Y,H-codoped polar orthorhombic Hf₀.₅Zr₀.₅O₂ (Pca2₁) with Y on 3.12% of cation sites and H on 1.56% of anion sites, fully relaxed, one Zr₁₆Hf₁₅YO₆₃H SQS, uniform switching through the tetragonal P4_2/nmc structure by DFT-LDA (remark: the same calculation in r2SCAN+rVV10 missed its lab check; real films switch at far lower fields) → intrinsic coercive field from the maximum slope of the switching path, forward 12.1 MV/cm, backward intrinsic coercive field (maximum-slope estimate from the switching path) 12.5 MV/cm
wurtzite AlN co-doped with 25% Mg and 25% Hf on the cation sublattice, with the dopants forming complete columns along the c axis, stress: 0, cell: Al₂₄Mg₁₂Hf₁₂N₄₈, polarization switching: homogeneous, path: via layered hexagonal by r²SCAN+rVV10 (remark: this method missed its lab check; real films switch at far lower fields) → intrinsic coercive field from the maximum slope of the switching path, forward 9.3 MV/cm, backward intrinsic coercive field (maximum-slope estimate from the switching path) 9.5 MV/cm
Sc,H-codoped polar orthorhombic ZrO₂ (Pca2₁) with Sc on 6.25% of cation sites and H on 3.12% of anion sites, 0 GPa, one Zr₃₀Sc₂O₆₂H₂ quasirandom supercell, spatially uniform +P to −P switching, cross-plane oxygen motion through Pbcm by DFT-LDA (remark: the same calculation in r2SCAN+rVV10 missed its lab check; real films switch at far lower fields) → intrinsic coercive field from the maximum slope of the switching path, forward 13.8 MV/cm, backward intrinsic coercive field (maximum-slope estimate from the switching path) 13.9 MV/cm
In-doped wurtzite GaN with In on 8.33% of cation sites, film orientation (0001), biaxial strain +2%, one Ga₄₄In₄N₄₈ SQS, switching path: uniform, via layered hexagonal by DFT-LDA (remark: the same calculation in r2SCAN+rVV10 missed its lab check; real films switch at far lower fields) → intrinsic coercive field from the maximum slope of the switching path, forward 37.9 MV/cm, backward intrinsic coercive field (maximum-slope estimate from the switching path) 37.9 MV/cm
(Mg, W)-codoped w-AlN with Mg on 12.5% and W on 4.17% of cation sites, zero external stress, single Al₄₀Mg₆W₂N₄₈ SQS cell, concerted ferroelectric switching via layered hexagonal geometry by r2SCAN meta-GGA (remark: the same calculation in r2SCAN+rVV10 missed its lab check; real films switch at far lower fields) → intrinsic coercive field from the maximum slope of the switching path, forward 21.2 MV/cm, backward intrinsic coercive field (maximum-slope estimate from the switching path) 21.9 MV/cm
polar orthorhombic (Pca21) ZrO2 with Ti on 12.5% of the cation sites, (111) film at 0% biaxial strain, one quasi-random Zr28Ti4O64 cell, uniform polarization reversal through the tetragonal structure by r2SCAN meta-GGA (remark: the same calculation in r2SCAN+rVV10 missed its lab check; real films switch at far lower fields) → intrinsic coercive field from the maximum slope of the switching path, forward 11.3 MV/cm, backward intrinsic coercive field (maximum-slope estimate from the switching path) 7.8 MV/cm
polar orthorhombic (Pca21) HfO₂ with Ti on 6.25% of the cation sites, (001) thin film, in-plane biaxial strain +2%, one Hf₃₀Ti₂O₆₄ quasirandom supercell, homogeneous ferroelectric switching along the polar/spacer layer-exchange path by DFT-LDA (remark: the same calculation in r2SCAN+rVV10 missed its lab check; probably an upper bound; real films switch at far lower fields) → intrinsic coercive field from the maximum slope of the switching path, forward 35.7 MV/cm, backward intrinsic coercive field (maximum-slope estimate from the switching path) 29.6 MV/cm
Hf₀.₅Zr₀.₅O₂ (polar orthorhombic Pca2₁) doped with Sr on 6.25% of the cation sublattice and charge-balanced by vacancies on 3.12% of O sites, biaxially strained (0%) (001) film, single Hf₁₅Zr₁₅Sr₂O₆₂ SQS, coherent polarization reversal, O-crossing path through Pbcm (cation planes traversed) by r2SCAN meta-GGA (remark: the same calculation in r2SCAN+rVV10 missed its lab check; real films switch at far lower fields) → intrinsic coercive field from the maximum slope of the switching path, forward 17.8 MV/cm, backward intrinsic coercive field (maximum-slope estimate from the switching path) 18.0 MV/cm
polar orthorhombic Hf₀.₅Zr₀.₅O₂ (space group Pca2_1) with 6.25% of the cations replaced by La and 3.12% by W, fully relaxed, one Zr₁₅Hf₁₄La₂WO₆₄ SQS, uniform switching through the tetragonal P4_2/nmc structure by r²SCAN+rVV10 (remark: this method missed its lab check; real films switch at far lower fields) → intrinsic coercive field from the maximum slope of the switching path, forward 9.9 MV/cm, backward intrinsic coercive field (maximum-slope estimate from the switching path) 11.6 MV/cm
In-doped wurtzite Zn₀.₆₇Mg₀.₃₃O with In on 4.17% of cation sites and charge-compensating vacancies on 2.08% of cation sites, zero external stress, single Zn₂₉Mg₁₆In₂O₄₈ SQS cell, concerted ferroelectric switching via layered hexagonal geometry by DFT (PBEsol) (remark: the same calculation in r2SCAN+rVV10 missed its lab check; real films switch at far lower fields) → intrinsic coercive field from the maximum slope of the switching path, forward 9.0 MV/cm, backward intrinsic coercive field (maximum-slope estimate from the switching path) 7.9 MV/cm
polar orthorhombic HfO₂ (space group Pca2_1) with 6.25% of the cations replaced by Ba and 6.25% by W, 0 GPa, one Hf₂₈Ba₂W₂O₆₄ quasirandom supercell, spatially uniform +P to −P switching, cross-plane oxygen motion through Pbcm by DFT-LDA (remark: the same calculation in r2SCAN+rVV10 missed its lab check; real films switch at far lower fields) → intrinsic coercive field from the maximum slope of the switching path, forward 16.7 MV/cm, backward intrinsic coercive field (maximum-slope estimate from the switching path) 15.9 MV/cm
polar orthorhombic (Pca21) HfO2 with Ca on 3.12% of the cation sites and W on 3.12% of the cation sites, stress-free, one quasi-random Hf30CaWO64 cell, uniform polarization reversal with oxygen crossing the cation planes, through Pbcm by r2SCAN meta-GGA (remark: the same calculation in r2SCAN+rVV10 missed its lab check; real films switch at far lower fields) → intrinsic coercive field from the maximum slope of the switching path, forward 19.7 MV/cm, backward intrinsic coercive field (maximum-slope estimate from the switching path) 20.6 MV/cm